Simulation summary

With PBEsol ΔSCF on r2SCAN+rVV10 geometries, we obtain for a Si atom (in Cl5Si2; bonded to 2 Cl and Si, and to N of the surface) of the adsorbed product of the step N-H* + Si2Cl6 → N-Si(SiCl3)Cl2* + HCl (SiCl3 = trichlorosilyl) on α-cristobalite SiO2(101) slab carrying 4.9 NH2 per nm² of surface (coverage 0.61 per nm²) (remark: not checked against measurements; one of several forms of this termination; the surface is metastable, as it has a lower form; the product may have lower forms) a Si 2p3/2 core-level shift with respect to Si bound to 3 Cl and another Si in gaseous Si2Cl6 of -2.13 eV.